Computed values

compound  case  method  remark  quadrupole coupling C_Q of ¹⁷O [MHz]
low-density a-InGaZnO4 model with ρ = 4.75 g·cm⁻³  O atom (bonded to 2 In and 1 Zn at 1.97 to 2.20 Å), defect-free, quenched sample 1  HSE06 on r²SCAN geometries  such values missed their lab check; a learned potential made the glass  6.22